| Crystal | Symmetry | Functional | Remark | Orientationally averaged effective hole mass (harmonic average) [m0] |
|---|---|---|---|---|
| tetragonal GeSc2Te4 | I-4m2, tetragonal | GAM | doubtful | 0.531 |